Computed values

KSbF₆ (Fm3̄m) | r2SCAN meta-GGA | magnetic moment per atom: 0.00 Bohr magnetons per atom
Mn₆ZnSiC₂ (Fm3̄m) | r2SCAN meta-GGA | magnetic moment per atom: 0.00 Bohr magnetons per atom
BiAuS₂ (R3̄m) | r2SCAN meta-GGA | E_form: -0.08 eV/atom
Cs₂Ta(O₂)F₅ (P1) | r2SCAN meta-GGA | average volume per atom: 18.9 Å³ per atom
Y₂Ti₂O₅S₂ (I4/mmm) | DFT (PBE) | theoretical density: 4.19 g cm⁻³ | signed distance to the hull of all other phases (positive above): -30 meV per atom | atomization energy per atom: 6.61 eV/atom
BaIn₂SiS₆ (Cc) | r2SCAN+rVV10 | theoretical density: 3.91 g cm⁻³ | signed distance to the hull of all other phases (positive above): 13 meV per atom | atomization energy per atom: 4.24 eV/atom
NiFeS₂ (Pccm) | r2SCAN+rVV10 | E_form: -0.45 eV/atom
LaTa₅B₄C₂ (Pmmm), no spin | DFT (PBE) | theoretical density: 12.25 g cm⁻³ | atomization energy per atom: 7.71 eV/atom | DOS at E_F: 0.40 per eV per atom